DFT results

Formula, Case, Method, Remark, "Core-level Pd 3d5/2 binding energy (from the Fermi level, calibrated to one measured line) [eV]", Core-level Pd 3d5/2 binding-energy shift (relative to the substrate's own line) [eV], Initial-state part of the Pd 3d5/2 shift (relative to the substrate's own line) [eV], Final-state (screening) part of the Pd 3d5/2 shift (relative to the substrate's own line) [eV]
clean Pd(111), "surface Pd atom (bonded to 9 Pd, and to O of the adsorbate; level with the adsorbate-free surface's top heavy atom; one of 6 alike) beside reacted O3 (split into O2 (on Pd) and O (on Pd)), θ = 0.95 nm⁻²", r²SCAN ΔSCF on r²SCAN+rVV10 geometries, other products may be lower, 335.50, 0.41, 0.30, 0.11